{"formula": "ZnNiCo₂Sc₄", "sg": "R3̄m", "xc": "DFT (r2SCAN)", "E_form [eV atom⁻¹]": -0.32}
{"formula": "Tl₂ScYSe₄", "sg": "P2/m", "xc": "MS1", "effective mass of electrons [m_e]": 1.03}